## atomic N adsorbed on bare diamond(100), with symmetric dimers (2×1), coverage 0.99 per nm²
r2SCAN+rVV10 results
shortest adsorbate–surface N–C distance: 1.45 Å